Computed values

crystal  space group  case  functional  remark  integrated p spin density inside the atomic PAW sphere [electrons]
α-Al₂O₃  R3̄c  zinc on the aluminum site complexed with zinc on the aluminum site, charge 0, spin 1, about Ci symmetry, nucleus: O with 3 Al at 1.83 to 1.94 Å and 1 Zn at 1.93 Å, 2.82 Å from the atom with the most spin, mean of 2 alike  HSE06  HSE06, which gave the structure, may spread the hole too far  0.066